DFT results

At the HSE06 on r²SCAN geometries level, an In atom (bonded to 5 O; 3.85 Å from the defect) at interstitial H (charge +1; as a hydroxyl; nearest metals Ga at 2.5 Å, Ga at 2.6 Å, In at 2.9 Å, In at 3.3 Å and Zn at 3.5 Å) in a-InGaZnO (In:Ga:Zn = 1:3:2) (remark: such values missed their lab check, which had only other elements; a learned potential made the glass; the sign means little, as η is near 1) shows a quadrupole coupling C_Q of ¹¹⁵In of 243 MHz.
At the LAK on r²SCAN geometries level, an In atom (bonded to 6 O; 3.85 Å from the defect) at an O vacancy holding two H (charge 0; as two H on metals; the missing O was bonded to 1 In, 1 Ga and 1 Zn; nearest metals Zn at 2.6 Å, In at 2.6 Å, Ga at 2.7 Å, Zn at 2.9 Å and Zn at 3.2 Å) in InGaZnO4 in a low-density amorphous state at 5.53 g/cm³ (remark: such values missed their lab check, which had only other elements; a learned potential made the glass) shows a quadrupole coupling C_Q of ¹¹⁵In of -217 MHz.
At the LAK on r²SCAN geometries level, an In atom (neighbours O at 2.06, 2.09, 2.12, 2.15 and 2.17 Å; nearest metal In at 3.23 Å; 3.88 Å from the defect) at interstitial H (charge +1; as a hydroxyl; nearest metals Ga at 2.4 Å, In at 2.6 Å, In at 2.9 Å, In at 3.1 Å and In at 3.3 Å) in amorphous In-Ga-Zn oxide (In:Ga:Zn = 10:1:1) (remark: such values missed their lab check, which had only other elements; a learned potential made the glass; includes a lasting rearrangement of the glass) shows a quadrupole coupling C_Q of ¹¹⁵In of 193 MHz and a field-gradient asymmetry η of 0.43.
According to HSE06 on r²SCAN geometries, an In atom (bonded to 6 O; to 5 O without the defect; 3.57 Å from the defect) at interstitial H (charge -1; as H on metal; nearest metals Zn at 1.7 Å, In at 1.7 Å, Zn at 2.5 Å, In at 3.1 Å and In at 3.3 Å) in a-InGaZnO (In:Ga:Zn = 5:1:3) (remark: such values missed their lab check, which had only other elements; a learned potential made the glass; usually not the lowest form at this charge) has a quadrupole coupling C_Q of ¹¹⁵In of -273 MHz.
According to LAK on r²SCAN geometries, an In atom (bonded to 5 O and 1 H; to 6 O without the defect; 2.03 Å from the defect) at an O vacancy holding one H (charge +1; as H on metal; the missing O was bonded to 3 In and 1 Ga; nearest metals Ga at 1.7 Å, In at 2.2 Å, In at 2.5 Å, Ga at 3.3 Å and In at 3.4 Å) in amorphous oxide of In and Ga in the atomic ratio 3:1 (remark: such values missed their lab check, which had only other elements; a learned potential made the glass) has a quadrupole coupling C_Q of ¹¹⁵In of 147 MHz.
At the DFT (r2SCAN) level, an In atom (bonded to 5 O; to 6 O without the defect; 2.53 Å from the defect) at an O vacancy (charge 0; the missing O was bonded to 2 In, 1 Ga and 1 Zn; nearest metals Ga at 1.6 Å, In at 1.7 Å, Zn at 2.1 Å, In at 2.5 Å and In at 3.5 Å) in a-InGaZnO (In:Ga:Zn = 2:3:1) (remark: such values missed their lab check, which had only other elements; a learned potential made the glass) shows a quadrupole coupling C_Q of ¹¹⁵In of -320 MHz and a field-gradient asymmetry η of 0.57.
According to DFT (r2SCAN), an In atom (bonded to 6 O; 3.88 Å from the defect) at an O vacancy holding one H (charge +1; as H on metal; the missing O was bonded to 1 In, 1 Ga and 2 Zn; nearest metals Ga at 1.8 Å, Zn at 2.0 Å, Zn at 2.4 Å, In at 2.6 Å and Zn at 3.5 Å) in amorphous In-Ga-Zn oxide (In:Ga:Zn = 2:1:3) (remark: such values missed their lab check, which had only other elements; a learned potential made the glass; the sign means little, as η is near 1) has a quadrupole coupling C_Q of ¹¹⁵In of 226 MHz and a field-gradient asymmetry η of 0.92.
At the HSE06 on r²SCAN geometries level, an In atom (bonded to 6 O; 3.71 Å from the defect) at interstitial H (charge -1; as H on metal; nearest metals In at 1.9 Å, In at 2.0 Å, In at 2.4 Å, Ga at 2.7 Å and Ga at 3.2 Å) in amorphous oxide of In and Ga in the atomic ratio 2:1 (remark: such values missed their lab check, which had only other elements; a learned potential made the glass; usually not the lowest form at this charge) shows a quadrupole coupling C_Q of ¹¹⁵In of -215 MHz.
At the HSE06 on r²SCAN geometries level, an In atom (bonded to 5 O at 2.10 to 2.18 Å) in In2O3 (amorphous) (sample 1, generated by quenching, no defect introduced) (remark: such values missed their lab check, which had only other elements; a learned potential made the glass) shows a quadrupole coupling C_Q of ¹¹⁵In of 314 MHz.
According to DFT (r2SCAN), an In atom (bonded to 6 O; 2.94 Å from the defect) at interstitial H (charge +1; as a hydroxyl; nearest metals Zn at 2.3 Å, Zn at 2.5 Å, In at 2.6 Å, Zn at 2.9 Å and In at 2.9 Å) in amorphous In-Zn oxide (In:Zn = 1:1) (remark: such values missed their lab check, which had only other elements; a learned potential made the glass) has a quadrupole coupling C_Q of ¹¹⁵In of 260 MHz and a field-gradient asymmetry η of 0.28.
At the HSE06 on r²SCAN geometries level, an In atom (bonded to 6 O; 2.91 Å from the defect) at interstitial H (charge +1; as a hydroxyl; nearest metals Zn at 2.3 Å, Zn at 2.5 Å, In at 2.5 Å, In at 2.7 Å and In at 2.9 Å) in a-InGaZnO (In:Ga:Zn = 5:1:6) (remark: such values missed their lab check, which had only other elements; a learned potential made the glass) shows a quadrupole coupling C_Q of ¹¹⁵In of 159 MHz.
According to HSE06 on r²SCAN geometries, an In atom (bonded to 6 O; 3.76 Å from the defect) at an O vacancy (charge +2; the missing O was bonded to 3 In; nearest metals In at 2.5 Å, In at 2.5 Å, In at 2.5 Å, In at 3.3 Å and Zn at 3.4 Å) in amorphous In-Ga-Zn oxide (In:Ga:Zn = 2:1:2) (remark: such values missed their lab check, which had only other elements; a learned potential made the glass; includes a lasting rearrangement of the glass) has a quadrupole coupling C_Q of ¹¹⁵In of -237 MHz.
At the r²SCAN with semicore states level, an In atom (bonded to 5 O at 2.05 to 2.18 Å) in a-InGaZnO (In:Ga:Zn = 1:1:2) (sample 2, generated by quenching, no defect introduced) (remark: such values missed their lab check, which had only other elements; a learned potential made the glass) shows a quadrupole coupling C_Q of ¹¹⁵In of 362 MHz.
At the LAK on r²SCAN geometries level, an In atom (bonded to 5 O; 3.92 Å from the defect) at interstitial H (charge -1; as H on metal; nearest metals In at 1.9 Å, In at 2.1 Å, In at 3.6 Å, In at 3.7 Å and In at 3.8 Å) in amorphous oxide of In and Zn in the atomic ratio 2:1 (remark: such values missed their lab check, which had only other elements; a learned potential made the glass; usually not the lowest form at this charge; the sign means little, as η is near 1) shows a quadrupole coupling C_Q of ¹¹⁵In of 270 MHz.
At the DFT (r2SCAN) level, an In atom (bonded to 6 O; 3.61 Å from the defect) at interstitial H (charge -1; as a hydroxyl; nearest metals Zn at 2.4 Å, Zn at 2.6 Å, Ga at 2.7 Å, In at 2.8 Å and In at 2.8 Å) in amorphous In-Ga-Zn oxide (In:Ga:Zn = 4:2:3) (remark: such values missed their lab check, which had only other elements; a learned potential made the glass; metals trap two of the electrons, and in HSE06 such forms are almost never as stable as charge +1; the sign means little, as η is near 1) shows a quadrupole coupling C_Q of ¹¹⁵In of 183 MHz and a field-gradient asymmetry η of 0.99.
According to DFT (r2SCAN), an In atom (bonded to 6 O at 2.10 to 2.42 Å) in a-InGaZnO (In:Ga:Zn = 2:1:1) (sample 6, generated by quenching, no defect introduced) (remark: such values missed their lab check, which had only other elements; a learned potential made the glass; the sign means little, as η is near 1) has a quadrupole coupling C_Q of ¹¹⁵In of -244 MHz and a field-gradient asymmetry η of 0.96.
At the r²SCAN with semicore states level, an In atom (bonded to 6 O at 2.13 to 2.30 Å) in a-InGaZnO (In:Ga:Zn = 4:1:1) (sample 2, generated by quenching, no defect introduced) (remark: such values missed their lab check, which had only other elements; a learned potential made the glass) shows a quadrupole coupling C_Q of ¹¹⁵In of 174 MHz.
According to r²SCAN with semicore states, an In atom (bonded to 5 O at 2.03 to 2.21 Å) in a-InGaZnO (In:Ga:Zn = 2:2:1) (sample 6, generated by quenching, no defect introduced) (remark: such values missed their lab check, which had only other elements; a learned potential made the glass) has a quadrupole coupling C_Q of ¹¹⁵In of 354 MHz.
At the HSE06 on r²SCAN geometries level, an In atom (bonded to 5 O; 3.49 Å from the defect) at an O vacancy holding one H (charge -1; as H on metal; the missing O was bonded to 2 In and 1 Zn; nearest metals Ga at 1.1 Å, Zn at 1.8 Å, Zn at 2.0 Å, In at 3.3 Å and Zn at 3.4 Å) in a-InGaZnO (In:Ga:Zn = 3:1:1) (remark: such values missed their lab check, which had only other elements; a learned potential made the glass; it may ionize in a larger cell; metals trap two of the electrons, and in HSE06 such forms are almost never as stable as charge +1) shows a quadrupole coupling C_Q of ¹¹⁵In of 149 MHz.
At the DFT (r2SCAN) level, an In atom (bonded to 4 O at 1.99 to 2.17 Å) in amorphous In-Ga-Zn oxide (In:Ga:Zn = 3:1:2) (defect-free, quenched sample 4) (remark: such values missed their lab check, which had only other elements; a learned potential made the glass) shows a quadrupole coupling C_Q of ¹¹⁵In of -358 MHz and a field-gradient asymmetry η of 0.44.